Simulation summary

| compound | symmetry | method | result |
|---|---|---|---|
| Na5AuCl4 | I4/mmm | r2SCAN shifted to the HSE06 gap + SOC | computed optical absorption onset relative to Eg 0.84 eV; energy at which direct absorption first reaches 10 per micrometre 3.13 eV; α_direct at λ = 589 nm 0.00 per μm; ideal solar cell efficiency for a 0.5 μm thick absorber with direct absorption only 2.7 % |
| Nb3AsN | Cmcm | r2SCAN meta-GGA | ε2^inter(0.5 eV) 108; ε2^inter(0.75 eV) 56; ε2^inter(1 eV) 52; ε2^inter(1.25 eV) 39; ε2^inter(1.5 eV) 30; ε2^inter(2 eV) 21 |
| ScGa2AlS6 | C2/c | r2SCAN meta-GGA | S 3p-band center vs. VBM (occupied states) -2.71 eV |
| NbO | Pm-3m | r2SCAN meta-GGA | real part of the dielectric function at 633 nm -1.1; absorptive part ε2 of the complex permittivity for 633 nm light 21 |